Li3Mn2CrO6 (C2/m); r²SCAN+U; formation energy -2.21 eV/atom